First-principles data

PET-MAD (a learned potential) gives oxygen on a monolayer of Tc on W(110) at +3% strain a ΔE_ads(O, θ = 1/4 ML) of -4.35 eV, an incremental adsorption energy of O from 1/4 to 1/2 ML coverage of -4.18 eV, a differential adsorption energy of oxygen on going from 1/2 to 1 monolayer of -3.67 eV and an out-of-plane O vibration frequency at 1/4 monolayer of 407 cm^-1.
the mean of r²SCAN and BEEF-vdW gives oxygen adsorbed on a single atomic layer of iridium on copper (111) subjected to +6% strain a ΔE_ads(O, θ = 1/4 ML) of -1.90 eV, an incremental adsorption energy of O from 1/4 to 1/2 ML coverage of -1.29 eV, a differential adsorption energy of oxygen on going from 1/2 to 1 monolayer of -0.232 eV, a work-function change Δφ at 1/4 monolayer of 0.15 eV, an out-of-plane O vibration frequency at 1/4 monolayer of 532 cm^-1 and an energy change on swapping the surface and subsurface layers under oxygen of -0.056 eV atom⁻¹.
a tunnelling model on HSE06 + SOC predicts that Al for Si in plane 1 (site 2, with 3 Ti and 4 Si as neighbours) at a contact of amorphous Ti0.62Si0.38 on Si, sample 2 has a common logarithm of the specific contact resistance ρ_c in Ω·cm² of -8.76.
MP2 (PySCF) predicts that the formation of H3SiH2Si–SiCl(SiH3)–OH from SiCl(SiH3) and H3SiH2Si–OH by insertion has a precursor complex binding energy of 72.92 kJ mol⁻¹, a barrier to insertion of -47.78 kJ mol⁻¹ and a reaction energy ΔE of -228.72 kJ mol⁻¹.
PET-MAD (a learned potential) gives As jump around site 14 at Si(111)/SiO2 (model D, path Se→Si⁴⁺→O, Se on one O site, Si-O-Si = 133°, 164°) a formation energy referenced to the atom in crystalline Si of 3.98 eV and a hop reaction energy (E_FS − E_IS) of 0.615 eV.
a tunnelling model on r²SCAN (VASP, relaxed) predicts that the As-doped a-Ti0.33Si0.67/Si contact (sample 2, dopant on Si site 1 in plane 2, with 4 Si neighbors) has a common logarithm of the specific contact resistance ρ_c in Ω·cm² of -9.30.
r²SCAN (our DFT code, free layers: 2, layers: 4) gives oxygen on a monolayer of Tc on Mo(110) at +6% strain a ΔE_ads(O, θ = 1/4 ML) of -3.83 eV, an incremental adsorption energy of O from 1/4 to 1/2 ML coverage of -3.78 eV, a differential adsorption energy of oxygen on going from 1/2 to 1 monolayer of -3.02 eV and an out-of-plane O vibration frequency at 1/4 monolayer of 372 cm^-1.
PET-MAD (a learned potential) predicts that the Σ3(112) GB in Co with one vacancy at the large-volume site and one at the small-volume site, in a 2× supercell has a segregation energy per point defect of -1.87 eV, an interfacial energy of the grain boundary of 1.03 J/m² and a GB excess volume of 0.0477 Å.
HSE06 (VASP) predicts that oxygen on Pd(111) at -4% strain has a ΔE_ads(O, θ = 1/4 ML) of -0.636 eV, an incremental adsorption energy of O from 1/4 to 1/2 ML coverage of -0.254 eV, a differential adsorption energy of oxygen on going from 1/2 to 1 monolayer of 1.92 eV and a work-function change Δφ at 1/4 monolayer of 0.56 eV.
r2SCAN gives the second configuration of the Σ3(111) grain boundary in copper with interstitial oxygen at site 1 (10-fold cell) a segregation energy per point defect of -0.273 eV, an interfacial energy of the grain boundary of 0.00719 J/m², a GB excess volume of 0.0729 Å and a GB resistance-area product (RA) of 0.2791 fΩ m².
LDA (SIESTA, unrelaxed, minimal basis) gives a (11-21) GB in Ru with S substituting for Ru at the site of large Voronoi volume a GB resistance-area product (RA) of 0.4129 fΩ m².
OrbMol (a learned potential, on PBE0 structures) predicts that the formation of H3Si–AlCl–NH2 from AlCl and H3Si–NH2 by insertion has a precursor complex binding energy of 36.41 kJ mol⁻¹, a barrier to insertion of 71.50 kJ mol⁻¹ and a reaction energy ΔE of -109.10 kJ mol⁻¹.
r²SCAN (VASP, relaxed) gives the S-doped a-Ti0.50(Si,Ge)0.50/Si0.5Ge0.5 interface (sample 2, dopant on Si site 1 in layer 1, coordination 3 Ti + 2 Ge + 1 Si) an E_seg (bulk → site) of -2.60 eV, a ΔSBH for electrons of 0.189 eV and a dopant-induced volume change ΔV of 1.50 Å3.
PET-MAD (a learned potential) gives Be hopping along O-Si⁴⁺-O at a Si(110)/SiO2 interface, model B (around 23: Si-O-Si 139° and 128°) a hop reaction energy (E_FS − E_IS) of -0.703 eV and a migration energy barrier of 0.623 eV.
CCSD(T) at the basis limit predicts that the formation of H3Si–Al(CH3)–SH from Al(CH3) and H3Si–SH by insertion has a precursor complex binding energy of 14.08 kJ mol⁻¹, a barrier to insertion of 44.45 kJ mol⁻¹ and a reaction energy ΔE of -178.32 kJ mol⁻¹.
r²SCAN (our DFT code, on a learned potential's structure) predicts that a (11-24) grain boundary in Ru with C for its tight atom has a GB resistance-area product (RA) of 0.6938 fΩ m².